Simulation summary

| Crystal | Space group | Case | Method | Remark | Result | experiment |
|---|---|---|---|---|---|---|
| intermetallic MgAuZn | Pnma, No. 62 | - | DFT (r2SCAN) | - | shear modulus 13 GPa; Young's modulus 38 GPa | - |
| rock-salt PrN | Fm-3m | - | DFT (r2SCAN) | - | bulk modulus 142 GPa | - |
| Nb3C2 | R-3m | - | rev-vdW-DF2 | - | density 7.80 g/cm³; energy above competing phases 16 meV/atom; states at Fermi level 0.38 per eV per atom | - |
| Ta6O | C2/m | (010) surface | DFT (r2SCAN) | - | work function 3.60 eV | - |
| 3R-niobium(IV) selenide | R3m, No. 160 | - | r2SCAN+rVV10 | - | density 6.16 g/cm³; energy above competing phases -48 meV/atom; cohesive energy 5.04 eV/atom; states at Fermi level 0.36 per eV per atom | NbSe2 (hexagonal, high-temperature form): density = 6.46 g/cm³ |
| PdV2O6 | P-1 | - | r2SCAN+U | - | net magnetic moment 0.00 μB per atom | - |
| intermetallic IrCu₂Al₇ | P4/mnc, No. 128 | - | DFT (r2SCAN) | - | density 5.60 g/cm³; energy above competing phases 3 meV/atom; cohesive energy 4.43 eV/atom; states at Fermi level 0.23 per eV per atom | - |
| Na₃Sr₃GaP₄ (sodium strontium gallium phosphide) | P6₃mc, No. 186 | - | r2SCAN+rVV10 | - | net magnetic moment 0.00 μB per atom | - |
| HgAu₃I₃ (mercury gold iodide) | C2/m, No. 12 | - | r2SCAN+rVV10 | - | shear modulus 6 GPa; Young's modulus 16 GPa | - |
| Bi₂Sn₂Te₅ (bismuth tin telluride) | P-3m1, No. 164 | - | HSE06+D3 | - | mean lattice thermal conductivity with one isotope of each element at 300 K by the Boltzmann equation in HSE06 1.99 W/(m K) | - |
| La₄In₂O (lanthanum indium oxide) | I4/mmm, No. 139 | wavelength: 633, thickness: 10 | DFT (PBEsol) | - | least plasma energy over polarisations 2.36 eV; ratio of the second-greatest to the greatest of the three principal plasma energies 0.83; reflectance at 633 nm 54 %; plasmonic quality −ε1/ε2 at 633 nm 0.28; lightness L* 78; redness a* -1 | - |
| Pr₃SbO₃ | C2/m, No. 12 | - | r2SCAN+rVV10 | - | volume 21.4 Å³ per atom | - |
| Li₂MgGeTe₄ | I-42m, No. 121 | (101)-oriented surface | DFT (r2SCAN) | may be polar | surface energy 0.40 J/m² | - |
| ScTi₃N₄ (scandium titanium nitride) | Cmmm, No. 65 | - | r2SCAN, with independent particles | - | film's extinction coefficient k at 193 nm 1.91; film's refractive index n at 193 nm 2.34; thickness for an optical density of 3 at 193 nm 54 nm | - |
| intermetallic Th₂Cu₂Sn | P4/mbm, No. 127 | (111)-oriented surface | DFT (r2SCAN) | - | surface energy 1.28 J/m² | - |
| Bi₃SbO₇ | Cmcm, No. 63 | (112)-oriented surface | DFT (r2SCAN) | - | surface energy 0.64 J/m² | - |